First-principles data

NbSiC2 (P63mc, #186) was studied in LDA, where its D(E) averaged from about 0.2 eV below to about 0.2 eV above E_F equals 0.423 states/eV per atom, its G_Hill equals 95.28 GPa, its modulus of elasticity (Hill average) equals 248.6 GPa, its elastic tensor component C11 equals 385.9 GPa, its elastic tensor component C12 equals 124.7 GPa and its elastic tensor component C13 equals 134.0 GPa.
Within LDA, the corundum-type indium(III) sulfide (0001) surface (thickness t = 11.6 Å) is found to have an electron affinity χ of 6.16 eV.
Within PET-OMAD-S (machine-learned potential), the rocksalt titanium mononitride (110) surface (thickness t = 4.5 Å) is found to have a specific surface energy of 3.17 J/m^2.
Within r2SCAN+rVV10, an ultrathin sheet of SnTiSSe3 (Pm, #6) (2-layer-thick film) (remark: doubtful) is found to have a vacuum work function of 5.98 eV.
The neutral oxygen interstitial in hexagonal sodium antimonide (supercell of 24 atoms) was studied in r2SCAN, where its largest host-atom relaxation distance equals 1.143 angstrom.
Within PBEsol, the (100) surface of CuSe2 (Pnnm) (9.9 Å film) is found to have a vacuum work function of 4.99 eV.
Within LAK, a (0001)-oriented film of magnesium metatitanate (≈9 Å thick, Ti → Si substitution at the outermost Ti sites) is found to have an ionization potential of 7.68 eV.
the TiP-type hafnium phosphide (11-20) surface (thickness t = 7.3 Å) was studied in r2SCAN, where its ⟨d_NN⟩ equals 2.507 angstrom, its z_max − z_min of the slab's atomic positions equals 5.941 angstrom and its closest atom–atom distance equals 2.455 angstrom.